Simulation summary

At the r2SCAN level, vacancy-mediated migration of Zn in hexagonal rhenium [P63/mmc] (on Re's site, paired with a vacancy of Re) shows a q_Bader(Zn) at the transition state of 0.07 e, a Zn magnetic moment at the saddle point of 0 Bohr magnetons, a relaxation volume ΔV_rel at the transition state of -4.5 Å3 and a minimum Zn-Re distance at the transition state of 2.57 Å. According to r2SCAN, interstitially incorporated Zn in amorphous Hf41Si11N48 (relaxed from the largest voids, mean over sites) (remark: a learned potential made the glass) has an atoms-in-molecules (AIM) charge on Zn in its relaxed site of -0.14 e, a volume of the Bader basin of Zn at its resting site of 17.8 Å3, a magnetic moment of Zn at rest of 0 Bohr magnetons and a shortest Zn–X distance (X = any atom), relaxed geometry of 2.13 Å.